First-principles data

La2Ag2Ga (C2/m) / r2SCAN / Drude plasma frequency: 2.39 eV / root-mean-square Fermi velocity: 2.53 ×10⁵ m/s / ρ·λ: 23.5 ×10⁻¹⁶ Ω m² / lowest free-carrier plasma energy: 1.99 eV / largest principal plasma frequency: 2.60 eV / resistivity scaling figure of merit ρλ for the best axis: 20.5 ×10⁻¹⁶ Ω m²
U2Co2Al (P4/mbm) / r2SCAN / unscreened free-carrier plasma energy ħω_p: 2.64 eV / minimum principal-axis bare plasma energy ħω_p,min: 2.39 eV / lowest plasmon energy ħω_pl: 16.00 eV / localised surface plasmon Q factor (−ε_1/ε_2) for 633 nm light: 0.03 / opaque-surface solar absorptance α_sol: 37 % / luminous transmittance of a 10 nm thick film: 15 %
Zr4Bi2AsP (P-3m1) / r2SCAN / magnitude of the As quadrupole coupling constant: 8.66 MHz / highest nuclear quadrupole resonance frequency of arsenic: 4.33 MHz / electric field gradient V_zz at P: 0.30 ×10²¹ V/m² / η_Q(P): 0.00
Ba2AuIn3Al4 (P-4m2) / r2SCAN / mean atoms-in-molecules (AIM) basin volume for Ba: 27.5 Å^3 / mean atoms-in-molecules (AIM) basin volume for Au: 32.6 Å^3 / mean atoms-in-molecules (AIM) basin volume for In: 31.7 Å^3 / mean atoms-in-molecules (AIM) basin volume for Al: 18.2 Å^3
double perovskite strontium aluminum niobate / r2SCAN / pressure derivative of the band gap: 10.3 meV/GPa / calculated band gap volume deformation potential: -1.91 eV / calculated volume deformation potential of the minimum direct band gap: -1.91 eV / incompressibility K: 185 GPa
La3Ni8Au (R3m) / r2SCAN / La 5d projected DOS at the Fermi level (states/eV per La atom): 0.32 / La 4f projected DOS at the Fermi level (states/eV per La atom): 0.033 / Ni 3d projected DOS at the Fermi level (states/eV per Ni atom): 0.54 / Au 5d projected DOS at the Fermi level (states/eV per Au atom): 0.040
SnMo6S8 (R-3) / r2SCAN / ΔE_f: -0.75 eV atom⁻¹
La11Y5O24 (C2) / HSE06 / calculated band-gap energy: 4.61 eV